Calculated properties

rSCAN run on LaAl6 in Pm-3m (remark: doubtful: the average over energy may be far from the value at the Fermi level itself, and can even change the other way) finished: density of states within about 0.2 eV of the Fermi level = 1.851 states/eV per atom